First-principles data

crystal & symmetry & case & functional & density of states within about 0.4 eV of the Fermi level [states/eV per atom] \\
\hline
Ca2RhPdSn4 & Amm2 & neutral Sn-on-Pd antisite, 32-atom cell & HSEsol & 0.316 \\
rhombohedral C3 P1 Zr4 & R$\bar{3}$m & - & vdW-DF3-opt1 & 0.186 \\
Ge & C2/m & - & DFT (PBEsol) & 0.463 \\
trigonal Ba6 Pt1 Sb2 & P31m & point defect $\mathrm{As_{Sb}}$, 1 in every 6 substituted & DFT (r2SCAN) & 0.865 \\